Compound, Symmetry, Case, Functional, Electronic density of states near the Fermi level (within about 0.2 eV) [states/eV per atom]
PtNiGe2, Pmc21, "(010) surface, 18.2 Å film", DFT-PBEsol, 0.451